1. Mn8N, (111) slab, about 8 Å thick, with iron in place of the outermost manganese: GGA-PBEsol (remark: doubtful) magnetic moment 0.9 μB per atom
2. perovskite ScCrO3(001), 5.0 Å thick: HISS (remark: not the ground state) magnetic moment 0.6 μB per atom
3. K2NiCl5 (space group I4mm, #107): r2SCAN+rVV10 magnetic moment 0.1 μB per atom
4. Rb2VCl4Br2 (space group I4/mmm, #139): r2SCAN meta-GGA magnetic moment 0.1 μB per atom
5. K2NiCl4(001) (space group I4/mmm, #139), 15.0 Å thick: AM05 magnetic moment 0.0 μB per atom
6. LiInMn4Rh6 (space group I4/mmm, #139): r2SCAN meta-GGA magnetic moment 1.4 μB per atom
7. Fe2Pd8Ag, (100) slab, ca. 13 Å thick, in the ordered crystal's own setting: GGA-PBEsol magnetic moment 0.8 μB per atom
8. CaLaCo4P4(101) (space group P4/mmm, #123), 3.5 Å thick: HSE06 hybrid DFT magnetic moment 0.5 μB per atom
9. Cu2MoO5 (space group C2/m): GGA-PBEsol magnetic moment 0.0 μB per atom
10. Na2Li2IrO4(001) (space group C2/m, #12), 18.0 Å thick: r2SCAN+rVV10 magnetic moment 0.1 μB per atom
11. Sc3Ru2Pt, (101) slab, ≈12-Å-thick layer, film plane {310} in the underlying cubic frame, outermost Ru exchanged for Co: HSE06 hybrid DFT magnetic moment 0.1 μB per atom
12. Co4PdAl5(110) (space group P4/mmm, #123), 6.0 Å thick: BEEF-vdW magnetic moment 0.2 μB per atom
13. MnSbSe2Br(001) (space group Pnma, #62), 12.7 Å thick: r2SCAN+rVV10 (remark: not the ground state) magnetic moment 1.0 μB per atom
14. Co3Cu(11-20) (space group R-3m, #166), 6.1 Å thick: AM05 magnetic moment 1.3 μB per atom
15. Co2AgAl4 (space group R3m), (11-20) surface, 4.2 Å film: r2SCAN meta-GGA magnetic moment 0.5 μB per atom
16. Co2CuAl3(101) (space group P4/mmm, #123), 5.4 Å thick: r2SCAN meta-GGA (remark: doubtful: the cells may be in different spin or electronic states, so their differences needn't come from the stated change) magnetic moment 0.4 μB per atom
17. Ta3VN4(11-20) (space group P-6m2, #187), 7.2 Å thick: r2SCAN meta-GGA (remark: doubtful) magnetic moment 0.1 μB per atom
18. Cs2KMoBr3Cl3 (space group Fmm2, #42): DD-r2SCANH magnetic moment 0.3 μB per atom
19. GdScSb(001) (space group P4/nmm, #129), 8.2 Å thick: GGA-PBEsol magnetic moment 2.2 μB per atom
20. Ta5Fe (space group C2/m, #12): HSE06 hybrid DFT magnetic moment 0.1 μB per atom
21. Co2Pd3Ni4 (space group C2/m), (001) surface, 5.5 Å film: r2SCAN meta-GGA magnetic moment 1.0 μB per atom
22. TlFeBr4 (space group Pnna), (001) surface, 15.2 Å film: GGA-PBEsol (remark: not the ground state) magnetic moment 0.8 μB per atom
23. CsCrSe2(11-20) (space group R-3m, #166), 9.6 Å thick: r2SCAN meta-GGA magnetic moment 0.8 μB per atom
24. FeIrB (space group Fdd2), (100) surface, 8.4 Å film: HSE06 hybrid DFT magnetic moment 1.0 μB per atom
25. FeCo3Pd2(10-10) (space group P-3m1, #164), 4.5 Å thick: r2SCAN+rVV10 magnetic moment 1.6 μB per atom
26. DyMoB4 (space group Pbam): HSE06 hybrid DFT magnetic moment 0.8 μB per atom
27. Tl2ReBr6 (space group C2/m), sheet, 1 layer: r2SCAN+rVV10+SOC (remark: not the ground state) magnetic moment 0.3 μB per atom
28. RuIr2Co2 (space group R-3m): r2SCAN+rVV10 magnetic moment 1.0 μB per atom
29. Na6CrFeSi2C2O14 (space group Pm, #6): PBEsol+U (remark: not the ground state) magnetic moment 0.3 μB per atom
30. Fe5Ga(110) (space group C2/m, #12), 10.4 Å thick: HSE06 hybrid DFT magnetic moment 2.4 μB per atom
31. double perovskite MgNd2TiO6: HISS magnetic moment 0.6 μB per atom
32. Pt2Ni3 (space group I4/mmm), (110) surface, 7.6 Å film: r2SCAN meta-GGA (remark: doubtful) magnetic moment 0.6 μB per atom